Compound, Case, Functional, Remark, ¹⁷O QCC (C_Q) [MHz], Asymmetry parameter η of the electric field gradient tensor
amorphous InGaZnO4, "O atom (bonded to 1 In, 2 Ga and 1 Zn; 2.59 Å from the defect) at interstitial H (charge -1; as a hydroxyl; nearest metals Ga at 2.4 Å, Ga at 2.5 Å, Ga at 2.7 Å, In at 2.8 Å and Ga at 2.9 Å)", r2SCAN, "such values missed their lab check; a learned potential made the glass; it may ionize in a larger cell; metals trap two of the electrons, and in HSE06 such forms are almost never as stable as charge +1", 2.39, 0.54